Computed values

LC-ωPBE-D3(BJ)/SMD//B3LYP-D4 with no outer waters run on aqueous conversion of [Hf(C3H6NO3)(OH)3(H2O)] (distorted octahedral, singlet, ligand bound by 1 alcohol O and 1 carboxyl O, protonated at amine N) to [Hf(C3H6NO3)(OH)3(H2O)] (octahedral, singlet, ligand bound by 1 amine N and 1 carboxyl O, protonated at alcohol O), ligand, in any protonation state: L-serinate (remark: not checked against measurements) finished: standard-state Gibbs free energy change (25 °C) = -18.0 kJ mol⁻¹